Cu3Au-type SnNi3, Cu_Ni center, 1/24 substitution
functional: WC
remark: doubtful: it includes the strain energy of another functional's geometry
substitutional energy: 0.14 eV

Ni3Ir (1 1 0) in P4/mmm, film 11.0 angstroms in thickness
functional: r2SCAN
E_surf: 2.56 J m-2

SrFeO6I in P312, (11-20) surface, 5.2 Å film
functional: r2SCAN+rVV10
remark: not the ground state; doubtful: it includes the strain energy of another functional's geometry
E_surf: 0.95 J m-2

GaAuTe2 in Ibam, two-dimensional structure, 1L nanosheet
functional: TASK
hole effective mass (harmonic mean over directions): 0.316 mₑ